{"formula": "La2NiPt", "sg": "No. 38", "xc": "r²SCAN", "Bader partial charge averaged over La sites [e]": 1.34, "Bader partial charge averaged over Ni sites [e]": -1.03, "Bader partial charge averaged over Pt sites [e]": -1.64}
{"formula": "Hf4MnCu", "sg": "P4/mmm", "xc": "r²SCAN", "Bader partial charge averaged over Hf sites [e]": 0.58, "Bader partial charge averaged over Mn sites [e]": -0.77, "Bader partial charge averaged over Cu sites [e]": -1.23}
{"formula": "LaScCu2Ge2", "sg": "P-3m1", "xc": "r²SCAN", "Bader partial charge averaged over La sites [e]": 1.50, "Bader partial charge averaged over Sc sites [e]": 1.57, "Bader partial charge averaged over Cu sites [e]": -0.44, "Bader partial charge averaged over Ge sites [e]": -1.10}
{"formula": "CsRb2PdCl5", "sg": "No. 127", "xc": "r²SCAN+rVV10", "Bader partial charge averaged over Cs sites [e]": 0.88, "Bader partial charge averaged over Rb sites [e]": 0.85, "Bader partial charge averaged over Pd sites [e]": 0.64, "Bader partial charge averaged over Cl sites [e]": -0.65}
{"formula": "Ti3SiCN", "sg": "P-3m1", "xc": "r²SCAN", "Bader partial charge averaged over Ti sites [e]": 1.61, "Bader partial charge averaged over Si sites [e]": -1.10, "Bader partial charge averaged over C sites [e]": -1.90, "Bader partial charge averaged over N sites [e]": -1.84}
{"formula": "Ti2CoPt", "sg": "No. 10", "xc": "r²SCAN", "Bader partial charge averaged over Ti sites [e]": 1.38, "Bader partial charge averaged over Co sites [e]": -1.23, "Bader partial charge averaged over Pt sites [e]": -1.52}
{"formula": "Sr3Cu4Au2", "sg": "No. 12", "xc": "r²SCAN", "Bader partial charge averaged over Sr sites [e]": 1.39, "Bader partial charge averaged over Cu sites [e]": -0.47, "Bader partial charge averaged over Au sites [e]": -1.14}
{"formula": "Mg16CuAl12", "sg": "No. 8", "xc": "r²SCAN", "Bader partial charge averaged over Mg sites [e]": 1.40, "Bader partial charge averaged over Cu sites [e]": -1.98, "Bader partial charge averaged over Al sites [e]": -1.70}
{"formula": "CaInGa", "sg": "No. 187", "xc": "r²SCAN", "Bader partial charge averaged over Ca sites [e]": 1.33, "Bader partial charge averaged over In sites [e]": -0.64, "Bader partial charge averaged over Ga sites [e]": -0.70}
{"formula": "ordered CoGa0.75Al0.25", "sg": "No. 123", "xc": "r²SCAN", "Bader partial charge averaged over Co sites [e]": -0.73, "Bader partial charge averaged over Ga sites [e]": 0.30, "Bader partial charge averaged over Al sites [e]": 2.01}
{"formula": "LaCoZn", "sg": "No. 12", "xc": "r²SCAN", "Bader partial charge averaged over La sites [e]": 1.23, "Bader partial charge averaged over Co sites [e]": -0.65, "Bader partial charge averaged over Zn sites [e]": -0.58}
{"formula": "ordered Ba0.5Ca0.5Ga2", "sg": "No. 71", "xc": "r²SCAN", "Bader partial charge averaged over Ba sites [e]": 1.22, "Bader partial charge averaged over Ca sites [e]": 1.42, "Bader partial charge averaged over Ga sites [e]": -0.66}
{"formula": "CaCu3Ga2Ta2O12", "sg": "No. 201", "xc": "r²SCAN+U", "Bader partial charge averaged over Ca sites [e]": 1.61, "Bader partial charge averaged over Cu sites [e]": 1.22, "Bader partial charge averaged over Ga sites [e]": 2.05, "Bader partial charge averaged over Ta sites [e]": 3.01, "Bader partial charge averaged over O sites [e]": -1.28}
{"formula": "Ba3ZnIn2", "sg": "Cmmm", "xc": "r²SCAN", "Bader partial charge averaged over Ba sites [e]": 1.09, "Bader partial charge averaged over Zn sites [e]": -1.02, "Bader partial charge averaged over In sites [e]": -1.12}
{"formula": "rocksalt neptunium monoselenide", "xc": "r²SCAN+rVV10", "Bader partial charge averaged over Np sites [e]": 1.47, "Bader partial charge averaged over Se sites [e]": -1.47}
{"formula": "Sc8RhZn2", "sg": "C2/m", "xc": "r²SCAN", "Bader partial charge averaged over Sc sites [e]": 1.16, "Bader partial charge averaged over Rh sites [e]": -3.79, "Bader partial charge averaged over Zn sites [e]": -2.75}